{"formula": "half-Heusler TaIrGe", "xc": "DFT (r2SCAN)", "ρ [g/cm3]": 13.82, "energy above the convex hull of competing phases [meV per atom]": -190, "cohesion energy [eV per atom]": 7.02}
{"formula": "Na₂NiFeO₄", "sg": "P2/m", "xc": "r2SCAN+U", "ρ [g/cm3]": 4.53, "energy above the convex hull of competing phases [meV per atom]": 22, "DOS at E_F [per eV per atom]": 0.28}
{"formula": "Eu₄Cr₂N₅H₃", "sg": "Pmmm", "xc": "DFT (r2SCAN)", "ρ [g/cm3]": 7.74, "energy above the convex hull of competing phases [meV per atom]": 82, "cohesion energy [eV per atom]": 4.23, "DOS at E_F [per eV per atom]": 0.56}
{"formula": "LaCoBr", "sg": "P-3m1", "xc": "DFT (r2SCAN)", "ρ [g/cm3]": 5.54, "energy above the convex hull of competing phases [meV per atom]": 48, "cohesion energy [eV per atom]": 4.40, "DOS at E_F [per eV per atom]": 0.30}